We ran HSE06 on a Si vacancy near the interface of SiO2 on Si(001) (model 3) (2.0 Å into the Si from interface 2, at a site bonded to 4 Si) (remark: one site in one model; the defect moves or rebonds away from this site; this method missed its lab check) and found that its 29Si isotropic hyperfine interaction at the main spin-bearing atom, charge state -1 is -188.0 MHz.